amorphous cobalt-niobium-silicon (70 at.% Co, 12 at.% Nb and 18 at.% Si) was studied in r2SCAN (remark: a learned potential made the glass), where its gravimetric density equals 8.139 g/cm^3, its mean coordination number ⟨r⟩ equals 12.49, its mean bond length ⟨d⟩ equals 2.567 Å and its ΔE$_{f}$ equals -0.103 eV atom⁻¹.
Within r²SCAN+rVV10, amorphous As45Te55 (remark: a learned potential made the glass) is found to have a specific mass of 5.37 g/cm^3.
melt-quenched amorphous Ta-Y-Hf-O (cation ratio Ta:Y:Hf = 68:17:15) was studied in r²SCAN+rVV10 (remark: a learned potential made the glass), where its gravimetric density equals 7.607 g/cm^3, its Young modulus equals 104.519 GPa, its mean cationic coordination number ⟨CN⟩ equals 5.978, its mean bond length ⟨d⟩ equals 2.054 Å and its ΔE$_{f}$ equals -3.264 eV atom⁻¹.
amorphous iron-nickel-phosphorus (46 at.% Fe, 30 at.% Ni and 24 at.% P) was studied in r2SCAN (remark: a learned potential made the glass), where its specific mass equals 7.33 g/cm^3.
melt-quenched amorphous germanium-antimony-tellurium-selenium (9 at.% Ge, 8 at.% Sb, 70.5 at.% Te and 12.4 at.% Se) was studied in a learned potential, where its specific mass equals 5.512 g/cm^3, its number density equals 28.582 atoms/nm³ and its average coordination equals 2.573.
Within r²SCAN+rVV10, melt-quenched amorphous Ta-La-O (cation ratio Ta:La = 53:47) (remark: a learned potential made the glass) is found to have a gravimetric density of 7.343 g/cm^3, a Young modulus of 84.218 GPa, a mean cationic coordination number ⟨CN⟩ of 6.615, a mean bond length ⟨d⟩ of 2.265 Å and a ΔE$_{f}$ of -3.429 eV atom⁻¹.
Within r²SCAN+rVV10, melt-quenched amorphous indium-tellurium-selenium (15 at.% In, 8 at.% Te and 77 at.% Se) (remark: a learned potential made the glass) is found to have a specific mass of 4.87 g/cm^3.
Within a learned potential, amorphous Si58Mg22Ta20 oxynitride with 23% N is found to have a specific mass of 3.861 g/cm^3, a number density of 74.286 atoms/nm³ and a mean cationic coordination number of 4.389.
Within r²SCAN+rVV10, amorphous As41Se59 (remark: a learned potential made the glass) is found to have a specific mass of 4.46 g/cm^3.
Within r²SCAN+rVV10, amorphous P11Se89 (remark: a learned potential made the glass) is found to have a specific mass of 4.03 g/cm^3.
melt-quenched amorphous Si$_{39.4}$B$_{2.1}$O$_{11.7}$N$_{46.8}$ was studied in r²SCAN+rVV10 (remark: a learned potential made the glass), where its gravimetric density equals 2.941 g/cm^3, its Young modulus equals 223.947 GPa, its mean cationic coordination number ⟨CN⟩ equals 3.968, its mean bond length ⟨d⟩ equals 1.714 Å and its ΔE$_{f}$ equals -1.365 eV atom⁻¹.
amorphous iron-cobalt-boron (52 at.% Fe, 34 at.% Co and 14 at.% B) was studied in r2SCAN (remark: a learned potential made the glass), where its specific mass equals 7.85 g/cm^3.